Task: estimate the r2SCAN molecular dynamics result for the recoil ejection of Hf from the surface of monoclinic HfO2(001) after amination, with bridging NH2 (3.8 per nm²) and bridging OH (3.8 per nm²) (Hf kicked along the outward surface normal, bonded by 5 Hf-O and 1 Hf-N bonds, 2.15 Å beneath the topmost atom, 1.06 nm² supercell, T = 0 K) (remark: not checked against measurements).
Answer: estimated outward kinetic energy of the ejected HfO(NH2)(OH) after a recoil of 19.91 eV 7.36 eV and estimated outward kinetic energy of the ejected HfO(NH2)(OH) after a recoil of 33.18 eV 18.96 eV